Simulation summary

compound & symmetry & system & functional & remark & result \\
\hline
amorphous SiO2 of low density & - & reaction Si-O + H2 → Si-H + H-O of one molecule with one Si-O bond, at one 1.62 Å bond picked as typical, with the attacked Si bonded to 4 O, and the leaving O to 2 Si at an angle of 129° to the bond & transition-state theory on r2SCAN+rVV10 & not checked against measurements; the glass is a bond-switching model; may be several orders of magnitude too high; no tunnelling or back reaction & lg k at 25 °C (rate constant k in s⁻¹, reactant molecule already beside the bond) -34.7; log10(r/s⁻¹) for the per-bond rate r at 25 °C and an equilibrium gas pressure of 1 bar -37.5 \\
gallium mononitride (GaN) & - & B-Sc pair (B_Ga–Sc_Ga), charge +1, spin 1/2, about Cs symmetry, nucleus: B with 3 N at 1.49 to 1.53 Å, part of the defect, 2.82 Å from the atom with the most spin & HSE06 & in a test radical the isotropic part was over 25% off the all-electron value & A(¹¹B) principal value (smallest in magnitude) -0.89 MHz; intermediate-magnitude principal value of the ¹¹B hyperfine tensor -0.95 MHz; largest-magnitude principal value of A(¹¹B) 1.04 MHz; part of the ¹¹B hyperfine constant a_iso due to core-electron spin polarization 0.74 MHz \\
elementary step *SiFI2 → *SiFI + *I on the Si/Ti-terminated (131) facet of TiSi2 (C54 structure, a < b < c) & - & - & harmonic transition-state theory on rev-vdW-DF2 & this method missed its lab check on barriers & decadic logarithm of the forward rate coefficient in s⁻¹ at 200 °C 12.1; decadic logarithm of the forward rate coefficient in s⁻¹ at 300 °C 12.2; decadic logarithm of the forward rate coefficient in s⁻¹ at 400 °C 12.2; log10 of the reverse rate constant in s⁻¹ at 300 °C, per site at unit coverages 6.4 \\
amorphous TiSi2O6 network & - & one triplet O2 molecule, at one cell's lowest site, centred 3.2 Å from the nearest atom of the undisturbed glass, closest contact O to Ti 2.95 Å & PBE0-D3(BJ) on r2SCAN+rVV10 geometries & not checked against measurements; a learned potential made the glass; bonds of the glass change; the search can miss sites where the gas takes an electron or reacts & solution energy (relative to the free gas, negative if bound) -0.13 eV \\
baddeleyite-type hafnium dioxide & - & Mg-W pair (Mg_Hf–W_Hf), charge -2, spin 1, about C1 symmetry, nucleus: W with 7 O at 1.96 to 2.22 Å, part of the defect and with the most spin & r2SCAN on HSE06 geometries & transition-metal guests' couplings missed their lab check; the orbital term is left out, and may be large; the isotropic part lacks core polarization; in a test radical the isotropic part was over 25% off the all-electron value & anisotropic ¹⁸³W hyperfine coupling constant b (A∥ = a + 2b) 9.06 MHz \\
the intermediate in the aqueous oxidation of the Ge-Si bond of GeH3-SiH3 (a cluster model of SiGe) by H2O2 with HF & - & 3 further explicit waters, etchant at 1 mol/L, its parts already together, multistep oxidation; at this point: with the bond whole & B3LYP-D4/C-PCM & - & Ge–Si distance to the leaving group 2.418 angstrom \\
cubic diamond (carbon) & - & Al-B pair (Al_C–B_C), charge +1, spin 1/2, about Cs symmetry, nucleus: Al with 3 C at 1.80 to 1.84 Å and 1 B at 1.92 Å, part of the defect, 1.84 Å from the atom with the most spin & DD-PBE0 on HSE06 geometries & probably depends on the cell's size & net unpaired spin inside the atomic Voronoi polyhedron 0.046 electrons \\
amorphous indium zinc oxide with an atomic In:Zn ratio of 1:5 & - & O atom (bonded to 4 Zn; 2.60 Å from the defect) at interstitial H (charge -1; as H on metal; nearest metals Zn at 1.7 Å, In at 1.9 Å, Zn at 2.7 Å, Zn at 2.8 Å and Zn at 3.0 Å) & HSE06 on r2SCAN geometries & such values missed their lab check; a learned potential made the glass; usually not the lowest form at this charge; includes a lasting rearrangement of the glass & electric quadrupole coupling constant C_Q of the O-17 nucleus -2.78 MHz \\
Ge4Se3S & P-1 & N on S's site, an ordered alloy, with the pure elements as reservoirs & r2SCAN+rVV10 with HSE06 band edges & not checked against measurements & formation energy for E_F in the middle of the band gap 1.49 eV; defect charge state q (E_F at midgap) -1 e \\
gas-phase dissociation SbMe2(NHtBu) → SbMe(NHtBu) + CH3 & - & - & r2SCAN-D4//ωB97X-D3(BJ) & not checked against measurements & bond dissociation energy at 0 K 2.20 eV \\
HfZrO4 & Cmmm & Pd on Hf's site, with the pure elements as reservoirs & HSE06 & a hybrid suits this metal reservoir poorly; not checked against measurements & formation energy for E_F in the middle of the band gap 10.01 eV; defect charge state q (E_F at midgap) -2 e; E_f(q = 0, E_F = E_VBM) 10.64 eV; E_f(q = -1, E_F = E_VBM) 12.89 eV; E_f(q = -2, E_F = E_VBM) 15.37 eV; E_f(q = -3, E_F = E_VBM) 19.29 eV \\
rutile tin(IV) oxide & - & Y-on-Sn substitution, net spin 2 μB at charge +1 and 1 μB at charge 0 & HISS & - & mass-weighted atomic displacement between the relaxed +1 and 0 charge states 3.66 amu^½ Å; maximum ionic displacement between the +1 and 0 charge states 0.20 angstrom \\
amorphous mixed oxide of indium, gallium and zinc in the atomic proportions 3:1:1 & - & In atom (bonded to 5 O; 3.42 Å from the defect) at an O vacancy with one H 2.1 Å away (charge -1; as H on metal; the missing O was bonded to 1 In and 3 Zn; the metals nearest to the vacant site are Zn at 1.6 Å, Zn at 1.9 Å, In at 2.0 Å, Zn at 2.7 Å and Zn at 3.3 Å) & r2SCAN & not checked against measurements; a learned potential made the glass; it may ionize in a larger cell; metals trap two of the electrons, and in HSE06 such forms are almost never as stable as charge +1; without the cell's charged background, about 0.2 eV higher per unit of positive charge; with the core hole its sign may differ & ΔE_B(In 1s, initial state) with respect to the pristine-film In average 0.32 eV; initial-state indium 1s core-electron binding energy minus that of the same atom without the defect -0.05 eV \\
TiO2 in the rutile structure with V on 1 of the Ti sites and N on 1 of the O sites in 16 formula units & - & lowest arrangement found, stress-free, space group Cm, the ideal rutile cell's axes a ≤ b & PBEsol & the same calculation in r2SCAN+rVV10 missed its lab check; the cell is polar, so this may be a frozen ferroelectric's response; undoped rutile TiO2 comes out much too soft & soft-mode frequency (E ∥ a) 63 cm^-1; soft TO mode frequency for E ∥ b 63 cm^-1; polar soft-mode frequency ω_SM along c 91 cm^-1; fractional soft-mode contribution to ε_ion along a 0.21; fraction of the b-axis ionic permittivity due to the soft mode 0.21; proportion of the ionic dielectric response along c arising from the soft phonon 0.18 \\
amorphous Si3N4 with 4.3 NH2 and 4.3 NH per nm² & - & band of the N-H stretch of hydrogen-bonded NH bonded to two Si (one mode per cell) at the reacting site before the step N-H* + Hf(NMe2)4 → N-Hf(NMe2)3* + HNMe2, 1.2 nm² cell & PBEsol & not checked against measurements; one small patch, and a learned potential made the glass; rough, from few k-points & absolute IR intensity A per cell (E ∥ surface, both directions summed) 770 km/mol \\
reaction Hf(CH3)2Cp2* + H* → Hf(CH3)Cp2* + CH4* on Hf/N-terminated HfN(100) & - & - & rev-vdW-DF2 & this method missed its lab check; an adsorbed state has a lower form, perhaps behind a barrier; further bonds break past the saddle & E_a relative to separately adsorbed reactants 1.83 eV \\
rutile titanium(IV) oxide & P4_2/mnm, tetragonal & vacancy-H pair (V_O–H_i), charge +1, atom: Ti with 5 O at 1.87 to 1.94 Å and 1 H at 2.11 Å, 2.1 Å from the defect & HSE06 ΔSCF on r2SCAN geometries & such values missed their lab check, which had only other elements; the H fills the vacancy & Ti 2p core-level shift relative to the perfect crystal -0.25 eV \\
O-substituted GaP (F-43m, 1.56% O occupancy on the P site, 3.9×10²⁰ cm⁻³) & - & periodic array of neutral dopants, at the undoped r2SCAN lattice, no spin-orbit coupling & TASK on r2SCAN geometries & not checked against measurements & conduction-band velocity normalised to the undoped value, after correction for supercell folding, at the energy to which one electron per dopant would fill the band 0.88; conduction-band unfolding weight at the nominal Fermi energy for one electron per impurity 90 %; O character of the CB (at E_F for 1 e⁻ per dopant) 1.0 %; replaced-atom character of the undoped conduction band at the energy corresponding to a filling of one electron per dopant 0.6 % \\
hafnium(IV) silicate (HfSiO4) & I4_1/amd, tetragonal & Al-N pair (Al_Si–N_O), charge +3, C1 symmetry, local vibrational mode: the only one, mainly a stretch of O-N & PBEsol at r2SCAN's lattice & its lab check passed, but had no case like this & harmonic vibrational frequency 1753 cm^-1 \\
complex of MoO2ClF with BCl2F formed when MoO2F2 and BCl3 exchange ligands in the gas phase & - & singlet & ωB97X-D3(BJ) & - & S − ΣS(free reactants) at 298 K, 1 bar -129.0 J/(mol K); net charge of the first reactant fragment from Hirshfeld population analysis 0.02 e \\
Zn0.67Mg0.33O in the NaCl (B1) structure with 4.17% tin on the metal sites and compensating metal vacancies on 4.17% of them & - & stress-free, one quasi-random Zn28Mg16Sn2O48 cell & HSE06 on r2SCAN+rVV10 geometries & not checked against measurements & valence band offset relative to the wurtzite phase (anion-aligned) 0.12 eV; conduction band minimum relative to that of the wurtzite phase, anion-aligned 0.63 eV \\
O-vacancy defect in an a-In-Si-O film composition of In:Si = 5:1 (atomic) & - & mean over 6 sites with 4 In around the O site & HSE06 & a learned potential made the glass; probably too shallow; leaves out levels buried in the valence band; some of its traps are shallow in r2SCAN, and may ionise in a larger cell & occupied KS defect level relative to the CBM, charge state 0 -0.91 eV \\
platinum dialuminide (PtAl2) & Fm-3m, cubic & iodine trapped by the aluminum vacancy, I next to 4 Pt and 6 Al & RPBE on rescaled r2SCAN geometries & not checked against measurements; the lowest interstitial has a host atom off its site, which may take a high barrier to reach; in the undisturbed crystal it would dissolve less, bind to vacancies much more strongly and perhaps move faster & interstitial I–vacancy binding energy without zero-point correction (positive = attractive) 1.43 eV; I–vacancy binding energy (relative to interstitial I, positive for attraction, with r2SCAN ZPE correction) 1.43 eV \\
gas-phase dissociative ionization e⁻ + MoCl5(thf) → MoCl5⁺ + THF + 2 e⁻ & - & thf: tetrahydrofuran & r2SCAN-D4//ωB97X-D3(BJ) & not checked against measurements & 0 K thermochemical threshold energy 9.76 eV \\
diamond cubic Si & Fd-3m & Sb on Si's site next to Zn on Si's site, net spin 1 μB at charge 0 and 0 μB at charge -1 & DD-r2SCAN & such values missed their lab check & Franck–Condon shift d_FC in charge state 0, from the geometry of charge state -1 0.07 eV; Huang-Rhys parameter for charge state 0, from the relaxed geometry of charge state -1 3.2; ħω_eff, charge state q = 0, along the 0/-1 configuration coordinate 22 meV; Franck–Condon shift d_FC in charge state -1, from the geometry of charge state 0 0.12 eV; Huang-Rhys parameter for charge state -1, from the relaxed geometry of charge state 0 4.5; ħω_eff, charge state q = -1, along the 0/-1 configuration coordinate 26 meV \\
freestanding ZrO2 membrane with (100) faces and 8 cation layers, derived from the tetragonal P42/nmc polymorph & - & indexed on a 3.6 × 3.6 × 5.2 Å cell, with 3 H2O taken up on each face per 37 Å² cell & LDA on r2SCAN+rVV10 geometries & not checked against measurements; it may have no barrier to the lower form; only metastable & excess energy over the bulk monoclinic (P21/c) polymorph and free H2O molecules at 0 K -80.6 meV per cation \\
aqueous cleavage of the Si-C bond of Si(OH)3-C2H5 (a cluster model of a low-k film, as made or after a plasma) by HF2⁻ & - & 3 further explicit waters, etchant at 1 mol/L, associative path & ωB97M-V/C-PCM//B3LYP-D4 & this method missed its lab check; the change with temperature is unreliable & base-10 logarithm of the per-bond Eyring rate in s⁻¹ at 80 °C and an etchant concentration of 1 mol L⁻¹ -13.2 \\
C2H4 on hydroxylated β-Ga2O3(010) carrying 5.8 on-top and 5.8 bridging OH groups per square nanometre & - & coverage 0.73 per nm², intact & r2SCAN+rVV10 & - & energy cost of deforming the surface to its adsorbed geometry 0.04 eV; adsorbate distortion energy 0.00 eV; interaction energy of the deformed adsorbate and surface -0.46 eV; nonlocal dispersion contribution to the adsorption energy -0.21 eV; zero-point vibrational energy difference upon adsorption 0.04 eV; highest harmonic ν̃ of the adsorbate 3212 cm^-1 \\
adsorbate-free (1-102) surface of alpha-phase Al2O3 & - & etch step CHF3(g) → CHF2 (on 1 Al and 1 O) + F (on 1 Al) (CHF3 breaking its C-F bond), 1.22 nm² cell & r2SCAN+rVV10 & not checked against measurements & reactant adsorption energy (negative if bound) -0.83 eV; ΔE_rxn from isolated reactants to product -1.90 eV \\
amorphous gallium zinc oxide with an atomic Ga:Zn ratio of 1:1 & - & O atom (bonded to 3 Ga; 3.52 Å from the defect) at interstitial H (charge -1; as a hydroxyl; nearest metals Zn at 2.6 Å, Ga at 2.6 Å, Zn at 2.7 Å, Zn at 2.8 Å and Ga at 2.9 Å) & r2SCAN & not checked against measurements; a learned potential made the glass; metals trap two of the electrons; without the cell's charged background, about 0.2 eV higher per unit of positive charge; with the core hole its sign may differ & ΔE_B(O 1s, initial state) with respect to the pristine-film O average 0.21 eV; initial-state oxygen 1s core-electron binding energy minus that of the same atom without the defect -0.10 eV \\
O on N's site near the interface of Al2O3 on GaN(0001) & - & 1.1 Å into the GaN from interface 2, the N face, (000-1), of GaN against Al2O3, at a site bonded to 1 Al + 3 Ga, Fermi level at the VBM of GaN, against O2 molecules and N2 molecules & HISS & one site in one model; not checked against measurements & formation energy, charge state +1 -5.29 eV; formation energy, charge state -1 3.74 eV \\
otherwise H-saturated Ge(001)(2×1) & - & reaction CH3* + H* → CH4(g) (recombinative desorption) at the two atoms of one dimer (Ge-CH3 and Sn-H), 2.56 nm² cell & r2SCAN+rVV10 & the surface rearranged as it relaxed & transition-state interatomic distance of the C–H bond made in the reaction 1.56 angstrom; TS bond length of the Ge–C bond that is cleaved 2.21 angstrom; TS bond length of the Sn–H bond that is cleaved 2.31 angstrom; lower bound on the imaginary frequency of the transition state 1240 cm^-1 \\